First-principles data

We ran hybrid DFT (HSE06) on an In dangling bond (backed by two P and one O) with Mg in place of the In near the interface of Al2O3 on In-terminated InP(001) (0.4 Å into the InP from interface 1, the upper cation-terminated (001) face of InP against Al2O3) (remark: one site in one model; includes a wider rearrangement of the stack; a hybrid's energy for a metal is a doubtful reference; not checked against measurements) and found that its passivation reaction energy (negative if exothermic) exchanging atoms with hcp Mg and tetragonal In (Fermi level at mid-gap of InP) is -1.42 eV.